With DFT (r2SCAN), we obtain for heavily aluminum-doped 3C-SiC (F-43m, doping concentration 1.8×10²¹ cm⁻³, 3.7% C-site substitution) (r2SCAN cell size and shape kept as before doping, periodically spaced neutral dopants, local point group -43m) (remark: not checked against measurements) a mean nearest-neighbor distance of Al of 2.180 Å, a displacement of Al from the lattice site of 0.00 Å, a magnetic moment per dopant of 0.93 μB and a mean nearest-neighbor distance of the replaced atom in the undoped host of 1.887 Å.
With DFT (r2SCAN), we obtain for ZnO (P63mc) with Al on 6.25% of the Zn sites (2.6×10²¹ cm⁻³) (periodic array of neutral dopants, at the undoped r2SCAN lattice, site symmetry 3m) (remark: not checked against measurements) a mean nearest-neighbor distance of Al of 1.798 Å, a shortest nearest-neighbor distance of Al of 1.787 Å, a longest nearest-neighbor distance of Al of 1.802 Å, a displacement of Al from the lattice site of 0.01 Å and a mean nearest-neighbor distance of the replaced atom in the undoped host of 1.973 Å.